At the MACE-MPA-0 (machine-learned potential) level, Au$_4$Pd$_4$Ge (gold palladium germanide) [I4/mmm, No. 139] shows a Hill shear modulus of 26.99 GPa, a Hill Young's modulus E$_H$ of 75.70 GPa, an elastic stiffness c11 of 210.6 GPa, an elastic stiffness c12 of 90.15 GPa, an elastic stiffness c13 of 108.8 GPa and an elastic stiffness c33 of 142.4 GPa.